DFT results

Formula  Case  Functional  Remark  Bader charge of the reacting La atom at the transition state [e]  Bader charge of the reacting F atom at the transition state [e]  Bader charge of the reacting Al atom at the transition state [e]  Bader charge of the reacting Cl atom at the transition state [e]
(0001) surface of LaF3  ligand transfer F* + AlCl2(CH3) → Cl* + AlFCl(CH3), which hands Cl to a top La atom (originally bonded to 9 F), 1.33 nm² supercell  r2SCAN+rVV10  other bonds change too  2.37  -0.88  2.48  -0.78